DFT results

r2SCAN+rVV10 gives a (101̄0)-oriented CoAuCuSn₃ surface (P3̄m1) (10.6 Å thick) a density of states within about 0.2 eV of the Fermi level of 0.575 states/eV per atom. r2SCAN+rVV10 gives Sn substituting for Mo in MgMoN2 (P63/mmc) (1 in 8) a substitution energy of 6.25 eV. DFT-LDA gives a bromine atom occupying an iodine lattice site (5-fold site) in KSnFI₂ (P2₁/m) (on 1 of 12 sublattice sites) a computed widest gap near the Fermi level of 2.531 eV and a computed gap between filled and empty levels of 2.531 eV. HSE06 hybrid DFT gives the (110) surface of LaSc2Al3 (P4/mmm) (9.8 Å film) (remark: doubtful: it includes the strain energy of another functional's geometry) a surface energy of 1.08 J/m2. r2SCAN meta-GGA gives PdAu₄Ag₄ (I4/mmm) a volume of 17.0 Å³/atom. r2SCAN meta-GGA gives Zr₄Mo₃WSi₄ (C2/m) a mean distance from Mo to its 8 nearest neighbours of 2.678 Å and a mean distance from W to its 8 nearest neighbours of 2.668 Å. r2SCAN meta-GGA predicts that Hf₂ZrFe₆Al₃ (Immm) (remark: doubtful: the cells may be in different spin or electronic states, so their differences needn't come from the stated change) has a volume of 14.7 Å³/atom. DFT (PBEsol) predicts that a neutral vacancy on the carbon sublattice (next to 6 Hf) in Hf₃VC₄ (Pm3̄m) (32-atom supercell) has a density of states within about 0.4 eV of the Fermi level of 0.392 states/eV per atom. DFT (PBEsol) predicts that a (101̄0)-oriented Ni₇Cu₂ surface (P6̄2m) (11.7 Å thick) has a mean distance to the nearest neighbour of 2.367 Å, a distance between the film's outermost nuclei of 9.946 Å and a shortest distance between two atoms of 2.334 Å. DFT (PBEsol) predicts that the (100) surface of La4YSn3 (I4/mcm) (12.4 Å film) has a density of states within about 0.2 eV of the Fermi level of 1.072 states/eV per atom. DFT (PBEsol) gives the (100) surface of In5PAs2Sb2 (I-4m2) (4.4 Å film) a computed smallest direct gap of 0.818 eV. r2SCAN+D3(BJ)-ATM predicts that a neutral O vacancy (next to 1 Ca and 3 In) in CaIn5O8 (F-43m) (56-atom cell) has a density of states within about 0.4 eV of the Fermi level of 0.096 states/eV per atom. optB88-vdW gives a (112̄0)-oriented Pb₄SnSeTe₄ surface (R3̄m) (4.5 Å thick) (remark: doubtful: it includes the strain energy of another functional's geometry) a surface energy of 0.32 J/m2. DFT (PBEsol) predicts that Ru substituting for Fe in EuFe2Si2 (I4/mmm) (1 in 10) (remark: doubtful) has a density of states within about 0.4 eV of the Fermi level of 1.862 states/eV per atom, a spin polarisation near the Fermi level of 68.61 %, a net spin moment of the cell of 29.33 μB and a largest spin moment on one atom of 6.590 μB. HSE06 hybrid DFT predicts that Cd substituting for Zn in CeZn2Al2 (I4/mmm) (1 in 10) (remark: doubtful: it includes the strain energy of another functional's geometry) has a substitution energy of 0.47 eV. DFT (PBEsol) predicts that a (11-20) film of KIrS2 (about 11 Å thick (on the ordered crystal's own axes)) has a lattice constant a of 6.363 Å, a lattice constant b of 6.818 Å, a mean distance to the nearest neighbour of 2.505 Å and a height between the outermost atoms of 10.48 Å. HSE06 hybrid DFT predicts that a (110)-oriented In₂SnS surface (I4̄2d) (8.8 Å thick) has an electron affinity of 3.66 eV. TASK predicts that a (112̄0)-oriented BeZn₂Te₃ surface (P3m1) (6.3 Å thick) has an electron affinity of 3.02 eV. DFT (PBEsol) predicts that a nitrogen atom occupying an oxygen lattice site (4-fold site) in Ca₂PtO₄ (Cmmm) (on 1 of 16 sublattice sites) has a computed gap between filled and empty levels of 0.351 eV. HSE06 hybrid DFT gives the (11-20) surface of Rh2NiAl4 (R-3m) (10.3 Å film) (remark: doubtful: it includes the strain energy of another functional's geometry) a surface energy of 1.85 J/m2. r2SCAN+rVV10 gives FeSeS (P2/m) a computed band gap of 0.78 eV. WC gives Ag3CuF8 (R-3m) (remark: doubtful: the run may have ended in a false, metastable or unconverged electronic or spin state) a largest spin moment on one atom of 0.000 μB. r2SCAN-L gives V₄AuC₂S (P6̄m2) (remark: doubtful: it includes the strain energy of another functional's geometry) a formation energy of -0.63 eV/atom. DFT (PBEsol) gives a (010)-oriented NbW₄Mo₂ surface (Fmm2) (8.9 Å thick) a computed band gap of 0.00 eV. When Al2Se3 (phase not stated) is measured, the formation enthalpy is -129 kcal/mol, or -1.119 eV/atom (298 K). r2SCAN+D3(BJ) gives Al₂Se₃ (Cmc2₁) a formation energy of -0.98 eV/atom. HSE06 hybrid DFT predicts that YCuOS (P4/nmm) has a mean electron effective mass of 0.34 m_e. r2SCAN meta-GGA gives a (112̄0)-oriented BaHfAu₂Ga₂ surface (P6̄m2) (8.9 Å thick) a density of states within about 0.2 eV of the Fermi level of 0.660 states/eV per atom. r2SCAN meta-GGA gives TaTi3Si4 (Cmc21) a volume of 14.8 Å³/atom. DFT (PBEsol) predicts that a neutral interstitial oxygen atom in In₃Ga₃P₄As₂ (Pmm2) (24-atom supercell) has a computed widest gap near the Fermi level of 0.571 eV and a computed gap between filled and empty levels of 0.571 eV. DFT (PBEsol) predicts that a zinc atom occupying an aluminum lattice site (site 2 of 5) in In₂Al₅As₇ (Cm) (on 1 of 15 sublattice sites) has a substitution energy of 1.10 eV. r2SCAN meta-GGA gives a (112̄0)-oriented SrCuBi surface (P6₃/mmc) (9.2 Å thick) an ionization energy of 3.73 eV. vdW-DF3-opt2 predicts that the (110) surface plane of lautite (CuAsS) (7.1 Å thick) has a density of states within about 0.2 eV of the Fermi level of 0.149 states/eV per atom.